{"formula": "Y3NbFe8", "sg": "R3m", "xc": "r²SCAN", "site moments (Nb) [μB]": -1.45}
{"formula": "WNiRh6", "sg": "C2/m", "xc": "r²SCAN", "site moments (W) [μB]": -0.05, "site moments (Ni) [μB]": 0.55}
{"formula": "CoPd4Pt3", "sg": "C2/m", "xc": "r²SCAN", "site moments (Co) [μB]": 2.31}
{"formula": "V₂NpRb₃Se₆", "sg": "C2/m, #12", "xc": "r2SCAN+rVV10", "site moments (Np) [μB]": 3.24, "site moments (V) [μB]": 2.19}
{"formula": "CoO₂", "sg": "Pnnm, #58", "xc": "r2SCAN+U", "site moments (Co) [μB]": 0.22, "site moments (O) [μB]": 0.36}
{"formula": "CrMo₂W", "sg": "F4̄3m, #216", "xc": "r²SCAN", "site moments (W) [μB]": -0.23, "site moments (Cr) [μB]": 0.73}
{"formula": "Ti3Mn2Ir", "sg": "P4/mmm", "xc": "r²SCAN", "site moments (Mn) [μB]": 1.10, "site moments (Ir) [μB]": 0.04}
{"formula": "CoCrV₂", "sg": "P4/mmm, #123", "xc": "r²SCAN", "site moments (V) [μB]": 0.67, "site moments (Cr) [μB]": -1.26, "site moments (Co) [μB]": 1.20}
{"formula": "Fe₄VTi₃", "sg": "P4/mmm, #123", "xc": "r²SCAN", "site moments (V) [μB]": -1.53}
{"formula": "C₁₈H₂₀CuN₆O₁₄", "sg": "P1̄, #2", "xc": "r2SCAN+rVV10", "site moments (Cu) [μB]": 0.68}
{"formula": "Cu2V7S12", "sg": "P-1", "xc": "r²SCAN", "site moments (Cu) [μB]": -0.11}
{"formula": "IrScCa₂O₆", "sg": "C2/m, #12", "xc": "r²SCAN", "site moments (Ir) [μB]": 0.84}
{"formula": "C₁₆H₈Cl₂N₆NiO₄", "sg": "P1̄, #2", "xc": "r2SCAN+rVV10", "site moments (Ni) [μB]": 1.59, "site moments (Cl) [μB]": 0.11}
{"formula": "Y8CoAg2", "sg": "Cm", "xc": "r²SCAN", "site moments (Co) [μB]": 0.11}
{"formula": "double perovskite OsZnSr₂O₆", "xc": "r²SCAN", "site moments (Os) [μB]": 0.90}
{"formula": "Ni₃Fe", "sg": "Imm2, #44", "xc": "r²SCAN", "site moments (Fe) [μB]": 3.02, "measured": "Fe0.25Ni0.75 (Pm-3m): ordered moment 3.1 μB (single crystal, for Fe, 300 K, atomically ordered, neutron scattering)"}
{"formula": "U₂ScCs₃Te₆", "sg": "C2/m, #12", "xc": "r2SCAN+rVV10", "site moments (Sc) [μB]": 0.06, "site moments (U) [μB]": 2.81}
{"formula": "K2BeMnCl6", "sg": "R32", "xc": "r2SCAN+U+rVV10", "site moments (Mn) [μB]": 4.27}
{"formula": "MnHg₂NaCl₈", "sg": "P1̄, #2", "xc": "r2SCAN+U+rVV10", "site moments (Mn) [μB]": 3.76}
{"formula": "Al₃RhSc₂", "sg": "P6₃/mmc, #194", "xc": "r²SCAN", "site moments (Sc) [μB]": 0.12, "site moments (Rh) [μB]": -0.05}
{"formula": "NpLa₃Na₄Te₈", "sg": "R3̄m, #166", "xc": "r2SCAN+rVV10", "site moments (Np) [μB]": 3.83}
{"formula": "Li3CrO4", "sg": "P212121", "xc": "r2SCAN+U", "site moments (Cr) [μB]": 0.80}
{"formula": "Ra₂NpO₁₀P₂", "sg": "C2/m, #12", "xc": "r2SCAN+U", "site moments (Np) [μB]": 0.80}
{"formula": "Mn₂BaF₆", "sg": "P3̄1m, #162", "xc": "r2SCAN+U", "site moments (Mn) [μB]": 4.27, "site moments (F) [μB]": 0.06}